Compound & Symmetry & System & expt. & Theory & Remark & Result \\
\hline
2H-SiC & P63mc & at 5 GPa & SiC (phase not stated) at ambient pressure: Young's modulus 470 GPa (whisker); SiC (α, P63mc) at ambient pressure: shear modulus 177 GPa (ceramic, sintered) & DFT-PBEsol & - & Hill shear modulus 188.0 GPa; Hill-averaged Young's modulus 448.1 GPa; c$_{11}$ 529.8 GPa; c$_{12}$ 129.0 GPa; c$_{13}$ 71.58 GPa \\
tetragonal zirconia & #137 & under uniaxial strain of +3% in the [110] direction & - & DFT-PBEsol & doubtful & orientationally averaged effective hole mass (harmonic average) 1.354 m0 \\
tetragonal TaSiAs & #129 & - & - & DFT-PBE & - & density of states within about 0.2 eV of the Fermi energy 0.262 states/eV per atom \\
trigonal AlAg & #156 & at the lattice parameters of AgIn & - & DFT-PBEsol & - & Drude ħω_p (rms average over x, y and z) 7.700 eV; in-plane Drude plasma frequency 7.871 eV; bare c-axis plasma frequency ω$_{p}$,c 7.347 eV; product of resistivity and electron mean free path, averaged over directions 9.296 10⁻¹⁶ Ω m²; basal-plane ρλ 8.747 10⁻¹⁶ Ω m²; out-of-plane (c-axis) ρλ product 10.63 10⁻¹⁶ Ω m² \\
tetragonal ordered CdS$_{0.5}$Te$_{0.5}$ & #115 & - & - & PET-OMAD-S (machine-learned potential) & without LO-TO splitting & highest phonon wavenumber at q = 0 (without LO–TO splitting) 236 cm-1 \\
cubic magnesium orthogermanate & #227 & +0.75% (001) biaxial strain & - & DFT-PBEsol & - & E$_{strain}$ 0.895 meV atom⁻¹; average in-plane stress (tensile positive) 2.171 GPa \\
tetragonal ordered TiTa$_{0.5}$Nb$_{0.5}$C$_{2}$ & #123 & at the lattice parameters of Hf$_{2}$TaNbC$_{4}$ & - & DFT (r2SCAN) & - & density of states within about 0.2 eV of the Fermi energy 0.317 states/eV per atom \\
orthorhombic MoNbN$_{2}$ & #25 & - & - & DFT (r2SCAN) & - & volume per atom 10.5 Å³/atom \\